* orthorhombic BiW in Cmce: r²SCAN+rVV10 computed band gap 0.00 eV